Formula & Symmetry & Functional & Theoretical band-gap energy [eV] \\
\hline
ordered Ga₀.₆₂₅Al₀.₃₇₅P₀.₇₅As₀.₂₅ & Cm, no. 8 & DFT (PBEsol) & 1.38 \\